compound & symmetry & theory & remark & energy of mixing ΔE$_{mix}$ (reference states: PbS and SnS, both in space group Fm$\bar{3}$m) [meV atom⁻¹] \\
\hline
SnPb3S4 & Pm-3m & DFT (PBEsol) & doubtful: the cell and its end members may not have kept one structure & 5.850 \\